Within r2SCAN, Ir2NbW in #47 is found to have a mean interband ε2 from 800 to 2500 nm of 14.
Sr2CoWO6 in P-1 was studied in r2SCAN+U shifted to the HSE06 gap, where its onset of direct absorption at 1 per μm equals 3.56 eV, its computed onset above band gap equals 0.37 eV, its onset of direct absorption at 10 per μm equals 4.00 eV, its direct absorption at 589 nm equals 0.00 per μm and its efficiency of an ideal solar cell 0.5 μm thick by direct absorption equals 0.9 %.
Within r2SCAN+rVV10, Bi2Fr3LaO6 in #164 is found to have an energy above hull of 0.0 meV/atom, a density of 7.50 g/cm³ and a formation energy with spin-orbit coupling of -1.912 eV/atom.
Br4InK2Rb in #10 was studied in r2SCAN + SOC, where its valence spin splitting equals 0.00 meV, its valence spin splitting coefficient α equals 0.00 eV Å, its conduction spin splitting equals 0.00 meV and its conduction spin splitting coefficient α equals 0.00 eV Å.
Within r2SCAN, Hf2RuPt in Cmcm is found to have a mean interband ε2 from 800 to 2500 nm of 27.
ordered BaSn0.5Ge0.5 in #38 was studied in r2SCAN, where its states at the Fermi level equals 0.25 per eV per atom.
Within r2SCAN, PdY2Zn in #123 is found to have an energy of formation of -0.64 eV/atom.
C-type O9P3Rh was studied in r2SCAN, where its bulk modulus equals 68 GPa.
Within r2SCAN+rVV10, AsGe2Se3Y6 in #12 is found to have a volume of 24.6 Å³/atom.
Ga4MnS8Zn in #81 was studied in r2SCAN, where its elastic constant (C16) equals 1.7 GPa.
Li3N4O12Rb in #155 was studied in r2SCAN, where its energy of formation equals -0.99 eV/atom.
Within HSE06, C14H30N2O14 in #2 is found to have a computed band gap of 6.23 eV.
Br6Cs2InNp in #59 was studied in r2SCAN+U, where its electrons per atom (filled shells, Cs 5p) equals 6.0, its band centre from the valence band top (filled shells, Cs 5p) equals -8.59 eV, its electrons per atom (filled shells, In 5s) equals 1.9, its band centre from the valence band top (filled shells, In 5s) equals -2.81 eV, its electrons per atom (filled shells, In 5p) equals 0.8 and its electrons per atom (filled shells, Np 6d) equals 1.8.
β-Br2Se2 was studied in r2SCAN+rVV10, where its hole mass (at 8° from [10−1]) equals 1.2 m_e, its hole mass (at 24° from the normal to the ab plane) equals 2.1 m_e and its hole mass (along b) equals 5.6 m_e.
Within r2SCAN, AgGa5Se8 in #5 is found to have a mean Bader basin volume (Ag) of 22.6 Å³, a mean Bader basin volume (Ga) of 14.9 Å³ and a mean Bader basin volume (Se) of 31.5 Å³.
Ba3Pd2Sn7 in #65 was studied in r2SCAN, where its mean Bader basin volume (Ba) equals 27.2 Å³, its mean Bader basin volume (Pd) equals 24.5 Å³ and its mean Bader basin volume (Sn) equals 30.9 Å³.
Within r2SCAN, Al3Ca2Ni2 in #12 is found to have a resistivity times mean free path along worst axis of 24.9 ×10⁻¹⁶ Ω m².
AlCa2Pt3Si4 in #115 was studied in r2SCAN, where its elastic constant (C11) equals 184 GPa, its elastic constant (C12) equals 71.1 GPa, its elastic constant (C13) equals 110 GPa, its elastic constant (C33) equals 205 GPa, its elastic constant (C44) equals 49.6 GPa and its elastic constant (C66) equals 32.8 GPa.
Within r2SCAN+U, Ba4FeNbO8 in #14 is found to have an electrons per atom (filled shells, O 2p) of 5.2 and a band centre from the valence band top (filled shells, O 2p) of -2.06 eV.
CuIr2Sc3 in #123 was studied in r2SCAN, where its unscreened plasma energy of free electrons equals 4.72 eV, its least unscreened plasma energy over polarisations equals 4.37 eV, its lowest plasmon equals 12.53 eV, its plasmonic quality −ε1/ε2 at 633 nm equals 0.53, its sunlight absorbed by an opaque piece equals 41 % and its daylight through a 10 nm film equals 41 %.
Within r2SCAN+rVV10, Ag2Cl8CsTi in #2 is found to have a mean electron mass of 3.60 m_e.
Within HSE06, F8Ni2Sr in #5 is found to have a sizes of the largest moments within atomic spheres (Ni) of 0.90 μB.
Ni5Al2 in Cccm was studied in r2SCAN, where its absorption of a small sphere in water (400 to 700 nm) equals 20 μm²/μm³ and its absorption of a small sphere in water (700 to 1350 nm) equals 4.1 μm²/μm³.
Within r2SCAN, Li4S8UY3 in #166 is found to have a net moment of 0.19 μB/atom.